First-principles data

| Crystal | System | Theory | Shortest bond from adsorbate B to surface O [Å] | Largest change in B-H bond length on adsorption [Å] |
|---|---|---|---|---|
| BH3/hydroxylated α-Al2O3(0001), bridging OH density 15.3 nm⁻² | coverage 0.73 per nm², intact | r2SCAN+rVV10 | 1.58 | 0.030 |